First-principles data

compound & case & theory & remark & net spin on all the Pd atoms [electrons] & net spin on all the Si atoms [electrons] \\
\hline
Si-I & substitutional palladium dopant (Pd$_\text{Si}$), charge -1, spin 1/2, about C1 symmetry & r2SCAN on HSE06 geometries & not the lowest state that a search found; the ground state is unsure & 0.21 & 0.79 \\